S atom at the coherent Ir/Ru interface with Ir(111) ∥ Ru(0001), one impurity atom per 0.77 nm², near-coincidence match of 1:1 surface cells, in-plane rotation 0°, misfit accommodated by straining the ruthenium 0.5% and 0.5% | RPBE (remark: not checked against measurements; an idealized interface, with no sites tried inside the Ru) | lowest segregation energy, referenced to a substitutional site in bulk Ir (negative values favour segregation) -0.24 eV